DFT results

Calculations on a neutral Ru vacancy defect (Vac(Ru)) (site 7 of 7) in MoRu₇Co₂ (Cm) (30 atoms per supercell, pure elements as reference) with SevenNet-0 (machine-learned potential) yield a formation energy of 1.94 eV.
Calculations on substitutional Fe on the Mn site (Fe(Mn)) in MnCoO₄ (C2/m) (1 of 6 replaced) with r²SCAN+D3(BJ) (remark: doubtful) yield a net spin moment of the cell of 17 μB and a largest spin moment on one atom of 2.677 μB.
Calculations on the (10-10) surface of CdZn2S2Se (P63mc) (10.3 Å film) with HSE yield a surface energy of 0.33 J/m2.
Calculations on a two-dimensional structure of ScTaO₄ (P2/m) (3 monolayers) with r²SCAN+D3(BJ) yield a share of 589 nm light that the free film absorbs of 0.000 % and a share of 193 nm light that the free film absorbs of 20.87 %.
With GGA-PBEsol, we obtain for the (112̄0) facet of Mo₂GaC (R3m) (4.5 Å thick) a density of states within about 0.2 eV of the Fermi level of 0.721 states/eV per atom.
With rVV10, we obtain for a two-dimensional structure of ordered HfS₁.₇₅Se₀.₂₅ (Cm) (2 monolayers) a computed smallest direct gap of 1.056 eV.
With r²SCAN, we obtain for a neutral Ga vacancy (site 7 of 8) in Ga4N3As (Pm) (32-atom cell) a largest shift of a host atom of 2.320 Å.
With optPBE-vdW, we obtain for substitutional I on the S site (I(S)) in Ag₂CuSbS₄ (I4̄2m) (1 of 16 replaced) a density of states within about 0.4 eV of the Fermi level of 0.342 states/eV per atom.